compound & system & method & remark & result \\
\hline
Si in place of Al in the a-Al2O3 stack between TiN(001) electrodes, with an added 5.2 O/nm² & 2.2 Å from the electrode's outer plane at interface 1, at a site bonded to 1 N + 5 O, 8.6×10¹³ per cm² & LAK & one site in one model & number of electrons transferred from the defect to the electrode (Bader) 0.36; net Bader charge of the Si atom 3.31 e \\
O_i in a TiN(001)/a-SiO2/TiN(001) stack with 1.7 extra O atoms/nm² & 2.0 Å from the electrode's outer plane at interface 1, 8.6×10¹³ per cm² & LAK & one site in one model & number of electrons transferred from the defect to the electrode (Bader) -1.14; net Bader charge of the O atom -1.30 e \\
F_O in the Ru(0001)/a-SiO2/Ru(0001) stack with 1.1 excess O per nm² & 2.4 Å from the electrode's outer plane at interface 1, at a site bonded to 1 Ru + 1 Si, 10.5×10¹³ per cm² & DFT-r2SCAN & one site in one model & number of electrons transferred from the defect to the electrode (Bader) 0.47; minimum bond length at the F atom (F–Si bond) 1.61 Å; net Bader charge of the F atom -0.88 e \\
Cl_O in the TaN(001)/a-SiO2/TaN(001) stack with 4.0 excess O per nm² & 2.5 Å from the electrode's outer plane at interface 1, at a site bonded to 1 Si + 1 Ta, 8.0×10¹³ per cm² & LAK & one site in one model & number of electrons transferred from the defect to the electrode (Bader) 0.54; net Bader charge of the Cl atom -0.80 e \\
C on O's site in a stack of monoclinic HfO2(010) between TiN(001) electrodes with 7.5 more O per nm² & 1.0 Å from the electrode's outer plane at interface 1, at a site bonded to 1 Hf + 1 Ti, 9.4×10¹³ per cm² & LAK & one site in one model; the defect moves or rebonds away from this site & number of electrons transferred from the defect to the electrode (Bader) 1.20; net Bader charge of the C atom 0.29 e \\
an O vacancy in a stack of amorphous SiO2 between Mo(110) electrodes with 1.8 more O per nm² & 1.6 Å from the electrode's outer plane at interface 2, at a site bonded to 3 Mo + 1 Si, 8.9×10¹³ per cm² & DFT-r2SCAN & one site in one model; only metastable here & number of electrons transferred from the defect to the electrode (Bader) 0.44; shortest distance across the vacancy, Mo-Mo 2.56 Å \\
La in place of Al in the a-Al2O3 stack between TaN(001) electrodes, with an added 4.8 O/nm² & 2.6 Å from the electrode's outer plane at interface 1, at a site bonded to 4 O, 8.0×10¹³ per cm² & LAK & one site in one model & number of electrons transferred from the defect to the electrode (Bader) 0.05; net Bader charge of the La atom 2.14 e \\
interstitial H in a W(110)/m-HfO2(010)/W(110) stack & 2.0 Å from the electrode's outer plane at interface 1, 9.4×10¹³ per cm² & LAK & one site in one model & number of electrons transferred from the defect to the electrode (Bader) -0.47; net Bader charge of the H atom -0.66 e \\
H_i in a supercell of m-ZrO2(010) between TiN(001) electrode slabs with an added 5.5 O per nm² & 4.5 Å from the electrode's outer plane at interface 1, in the monoclinic ZrO2, 9.2×10¹³ per cm² & DFT-HSE06 & one site in one model & number of electrons transferred from the defect to the electrode (Bader) 0.39; minimum bond length at the H atom (H–O bond) 0.980 Å; net Bader charge of the H atom 0.63 e \\
Cl on O's site in a stack of monoclinic HfO2(001) between TaC(001) electrodes & 2.3 Å from the electrode's outer plane at interface 1, at a site bonded to 2 Hf + 1 Ta, 7.5×10¹³ per cm² & DFT-HSE06 & one site in one model & number of electrons transferred from the defect to the electrode (Bader) 0.51; net Bader charge of the Cl atom -0.71 e \\
interstitial H in the stack W(110)/amorphous Al2O3/W(110), with 6.2 additional O/nm² & 1.2 Å from the electrode's outer plane at interface 1, 8.8×10¹³ per cm² & DFT-HSE06 & one site in one model; unstable Bader basins & number of electrons transferred from the defect to the electrode (Bader) -0.42; net Bader charge of the H atom -0.45 e \\
La_Al substitution in the Mo(110)/amorphous Al2O3/Mo(110) sandwich containing 6.2 extra O per nm² & 2.4 Å from the electrode's outer plane at interface 1, at a site bonded to 5 O, 8.9×10¹³ per cm² & DFT-HSE06 & one site in one model & number of electrons transferred from the defect to the electrode (Bader) 0.04; net Bader charge of the La atom 2.03 e \\